We ran scalar-relativistic r2SCAN on the Co–Pt pair (neutral atoms, isolated) (lowest-energy electronic solution found) and found that its highest occupied orbital energy (0.8 Å apart) is -4.65 eV, its highest occupied orbital energy (0.9 Å apart) is -4.69 eV, its highest occupied orbital energy (1 Å apart) is -4.71 eV, its highest occupied orbital energy (1.1 Å apart) is -4.61 eV, its highest occupied orbital energy (1.2 Å apart) is -4.44 eV and its highest occupied orbital energy (1.3 Å apart) is -4.36 eV.

When the reaction Si-O + H2 → Si-H + H-O of one molecule with one Si-O bond in borophosphosilicate glass (Si28B6P4O75, B:P:Si = 3:2:14) (local geometry of one site picked for a low-energy final state: 1.62 Å bond from the attacked Si (4 O ligands) to the leaving O (bound to 1 B and 1 Si, 121° apart)) is calculated with PBE0-D3(BJ) on r2SCAN+rVV10 geometries (remark: the glass is a bond-switching model), the calculated gap of the cell at Γ (before the molecule comes) is 7.81 eV, the calculated gap of the cell at Γ (with the molecule beside it, before it reacts) is 7.50 eV, the calculated gap of the cell at Γ (at the transition state) is 7.56 eV and the calculated gap of the cell at Γ (in the product) is 7.58 eV.